{"formula": "Ba2HfTaO6", "sg": "P4/mmm", "xc": "PBEsol+SOC", "D(E) averaged from about 0.2 eV below to about 0.2 eV above EF [states/eV per atom]": 0.229}
{"formula": "tetragonal Ta2Nb5", "sg": "I4/mmm, #139", "case": "(001) biaxial strain, ε = -1%", "xc": "r2SCAN", "D(E) averaged from about 0.2 eV below to about 0.2 eV above EF [states/eV per atom]": 1.383, "strain-induced change in total energy [meV per atom]": 3.193, "mean biaxial stress (tension positive) [GPa]": -2.592}
{"formula": "trigonal In3Ag2Co2Sb3", "sg": "P3m1, #156", "xc": "LDA (VWN)", "D(E) averaged from about 0.2 eV below to about 0.2 eV above EF [states/eV per atom]": 0.563}
{"formula": "monoclinic PtMoSe4", "sg": "C2/m, #12", "xc": "SCAN", "D(E) averaged from about 0.2 eV below to about 0.2 eV above EF [states/eV per atom]": 0.509}